First-principles data

| Formula | Space group | Case | Theory | Remark | Result |
|---|---|---|---|---|---|
| gas-phase reaction Al(CH3O)Cl2 → Al(CH3O)Cl + Cl | - | - | r2SCAN-D4//PBE0-D3(BJ) | not checked against measurements | reaction enthalpy at 298 K 480.4 kJ/mol |
| amorphous indium gallium zinc oxide with an atomic ratio of In:Ga:Zn = 2:1:3 | - | O atom (bonded to 2 In and 1 Ga at 1.82 to 2.15 Å), quenched sample no. 1, free of defects | HSE06 on r2SCAN geometries | such values missed their lab check; a learned potential made the glass | quadrupole coupling C_Q of ¹⁷O 5.77 MHz |
| splitting of chemisorbed MoO2Cl2 into adsorbed MoOCl2 and an oxygen adatom on Si-terminated MoSi2(112) with the tetragonal structure | - | - | rev-vdW-DF2 | - | Mo-O distance in the transition state (breaking bond) 2.59 Å; magnitude of the transition state's imaginary frequency (rigid slab) 193 cm-1; net Bader charge on the adsorbate in the transition state -3.10 e; zero-point correction to the forward barrier -0.03 eV |
| gas-phase ion-pair formation e⁻ + Al(OEt) → Al⁺ + OEt⁻ + e⁻ | - | - | ωB97M-V//ωB97X-D3(BJ) | not checked against measurements | thermochemical threshold energy at 0 K 9.15 eV |
| gas-phase oxidative addition Ru(cymene) + H2 → RuH2(cymene) | - | cymene: p-cymene | PW6B95-D3(BJ)//ωB97X-D3(BJ) (ωB97X-V for some structures) | the same calculation in ωB97M-V missed its lab check on transition metals' reaction enthalpies | reaction enthalpy at 298 K -131.7 kJ/mol |
| amorphous InGaZnO4 | - | O atom (of a hydroxyl; neighbours Ga at 1.89 Å (which has 4 O), In at 2.25 Å (6 O); H at 0.987 Å; 0.99 Å from the defect) at interstitial H (charge -1; as a hydroxyl; nearest metals Ga at 2.5 Å, Ga at 2.7 Å, In at 2.8 Å, Ga at 3.2 Å and Zn at 3.2 Å) | DFT (r2SCAN) | not checked against measurements; a learned potential made the glass; it may ionize in a larger cell; metals trap two of the electrons, and in HSE06 such forms are almost never as stable as charge +1; includes a lasting rearrangement of the glass; without the cell's charged background, about 0.2 eV higher per unit of positive charge; with the core hole its sign may differ | initial-state O 1s binding-energy shift (relative to its element's mean in the defect-free film) 0.87 eV; initial-state O 1s binding-energy shift (relative to the same atom without the defect) 0.51 eV |
| near-interfacial V_O defect with one S atom added, a-HfO2 on a-InGaZn4O7 | - | at a depth of 0.2 Å in amorphous HfO2 from interface 1 | hybrid DFT (HSE06) | one site in one model; not checked against measurements | binding energy (positive if bound) relative to a free S atom (charge 0 before and after) 5.50 eV |
| reaction of H2F3⁻(aq) with the low-k SiOCH model cluster Si(CH3)3-OSiH3 that cleaves the Si–O bond | - | adduct-free direct pathway, 1 M etchant, 3 added explicit waters | LC-ωPBE-D3(BJ)/SMD//B3LYP-D4 | this method missed its lab check; the change with temperature is unreliable | log10 of the Eyring rate per bond in s⁻¹ (80 °C, 1 mol/L of etchant) -1.1 |
| amorphous In-Zn-O with In:Zn = 2:1 | - | O atom (neighbours Zn at 1.92 Å (which has 4 O), In at 2.04 Å (5 O), In at 2.09 Å (5 O); 3.88 Å from the defect) at an O vacancy holding one H (charge +1; as H on metal; the missing O was bonded to 3 In and 1 Zn; nearest metals Zn at 2.2 Å, In at 2.2 Å, In at 2.3 Å, In at 2.3 Å and Zn at 3.4 Å) | DFT (r2SCAN) | such values missed their lab check; a learned potential made the glass | quadrupole coupling C_Q of ¹⁷O 5.46 MHz; field-gradient asymmetry η 0.56 |
| antipolar Pbca ZrO2 co-doped with 3.12% Sc on the cation sublattice and 1.56% F on the anion sublattice | - | no applied stress, one SQS realization with cell contents Zr31ScO63F | DFT (LDA) | not checked against measurements | energy relative to the polar Pca21 phase -12.3 meV per formula unit |
| corundum (aluminum oxide) | - | complex of the hydrogen interstitial and substitutional silicon on the aluminum site (H_i–Si_Al), global-minimum configuration found for each charge state | DFT (r2SCAN) | not checked against measurements | lowest principal value of the elastic dipole (positive if it expands the crystal) (charge 0) 0.3 eV; middle principal value of the elastic dipole (positive if it expands the crystal) (charge 0) 7.2 eV; highest principal value of the elastic dipole (positive if it expands the crystal) (charge 0) 24.4 eV |
| zincblende Si0.5Ge0.5 | - | substitutional cadmium on the silicon site (Cd_Si), ordered compound, not a random alloy, M_tot(q = -1) = 1 μB, M_tot(q = -2) = 0 μB | HSE06 + one-dimensional multiphonon theory | from an extrapolated curve; other routes probably dominate; such values missed their lab check badly, and real capture can be far faster | direct multiphonon capture cross-section at 300 K (electron capture at charge -1) 2.3e-20 cm²; direct multiphonon capture cross-section at 150 K (electron capture at charge -1) 1.5e-22 cm²; direct multiphonon capture cross-section at 450 K (electron capture at charge -1) 2.6e-19 cm²; direct multiphonon capture coefficient at 300 K (electron capture at charge -1) 4.7e-13 cm³/s; activation energy of the capture cross-section near 300 K (electron capture at charge -1) 0.17 eV; direct multiphonon capture cross-section at 300 K (hole capture at charge -2) 1.6e-23 cm² |
| bismuth adatom on free-standing single-layer 1T-SnSe2 | - | - | rev-vdW-DF2 | depends on the cell's size; not checked against measurements | binding energy of the free neutral atom to the sheet (positive if bound) 2.50 eV |
| gaseous IrCl(CO)2 | - | name: dicarbonylchloroiridium | r2SCAN-D4//ωB97X-D3(BJ) | not checked against measurements | vertical ionization energy 9.56 eV; adiabatic ionization energy 9.44 eV; vertical electron affinity 1.61 eV; adiabatic electron affinity 2.15 eV; anion vertical detachment energy 2.64 eV |
| near-interface trivalent carbon defect (C in place of a top-layer Si, bound to three C) in model 4 of the polar-face SiO2/4H-SiC stack | - | 0.9 Å into the 4H-SiC from interface 1, the Si face, (0001), of 4H-SiC against SiO2, total charge +1, reaction: C-H + H in a bond of the channel → bare C + H2 | HSE06 + transition-state theory with a kT/h prefactor | one path at one site in one model; the bonds that change differ from those named; this method missed its lab check | log10 of the zero-point-corrected reverse rate per second (at 125 °C) 1.6; log10 of the zero-point-corrected reverse rate per second (at 400 °C) 6.5 |
| rutile-structured TiO2 | - | (100) film at +2% biaxial strain, space group Pnn2, the ideal rutile cell's axes | DFT (LDA) | not checked against measurements; functionals disagree on how polar it is; the cell is polar, so this may be a frozen ferroelectric's response; undoped rutile TiO2 comes out much too soft | ionic polarization from formal charges 9.0 μC/cm² |
| alpha-quartz SiO2 | P3221 | vacancy of O, charge 0 | DFT (r2SCAN) | the vacancy's electrons may be shared out unevenly | Bader charge of Si (one atom 4.0 Å from the defect's centre) 3.23 e; Bader charge of O (one atom 5.2 Å from the defect's centre) -1.62 e |
| Ti3SiC2 | P63/mmc | Co migration by the vacancy mechanism, on Si's site, paired with a vacancy of Si | optB86b-vdW on r2SCAN geometries | not checked against measurements; a lower path may be missing; activation energies built on it missed their lab check | migration barrier (within the (001) plane) 0.90 eV; top of the highest hop in which the guest moves (above the lowest guest-vacancy pair) 0.50 eV |
| amorphous In-Ga-O with In:Ga = 1:1 | - | O atom (bonded to 3 In and 1 Ga at 1.93 to 2.55 Å), quenched sample no. 1, free of defects | HSE06 on r2SCAN geometries | such values missed their lab check; a learned potential made the glass | quadrupole coupling C_Q of ¹⁷O 2.77 MHz |
| gas-phase reaction TiCl3(NEtMe) → TiCl2(NEtMe) + Cl | - | - | PBE0-D3(BJ) | - | Ti-Cl distance to the leaving ligand in the reactant 2.208 Å; total Wiberg-Mayer bond order to the leaving ligand 0.93; relaxed force constant of the bond that breaks 228 N/m; Bader charge on the leaving ligand in the reactant -0.60 e; electronic dissociation energy to unrelaxed fragments 440 kJ/mol |
| SiFI(a) → SiF(a) + I(a) on the (110) face of CsCl-prototype RuSi terminated by both Ru and Si | - | - | r2SCAN+rVV10//rev-vdW-DF2 | not checked against measurements | reaction energy (each species adsorbed separately) -0.39 eV |
| nickel monoaluminide | Pm-3m, no. 221 | freestanding [100]-oriented nanowire, 0.56 nm in diameter,, 6-atom Al3Ni3 repeat unit | PBEsol on rescaled r2SCAN geometries | not checked against measurements | excess energy over the bulk crystal (0 K) 1.276 eV/atom; excess energy per nominal surface area (0 K) 2.44 J/m² |
| D022 VNi3 | I4/mmm | r2SCAN structure | PBEsol + Boltzmann transport with a constant relaxation time | the same calculation in r2SCAN missed its lab check on Hall coefficients for a constant mean free path; a component's sign depends on the scattering that is assumed | ordinary weak-field Hall coefficient at 295 K (negative if electron-like) (field along a) 1.36 ×10⁻¹⁰ m³/C; ordinary weak-field Hall coefficient at 295 K (negative if electron-like) (field along c) 4.28 ×10⁻¹⁰ m³/C; ordinary weak-field Hall coefficient at 295 K (negative if electron-like) (averaged over directions) 2.33 ×10⁻¹⁰ m³/C |
| the gas-phase ion-pair formation e⁻ + Ru(CO)(N2) → Ru(CO)⁻ + N2⁺ + e⁻ | - | - | ωB97M-V//ωB97X-D3(BJ) | not checked against measurements; unsure, as CCSD(T) disagrees | thermochemical threshold energy at 0 K 15.80 eV |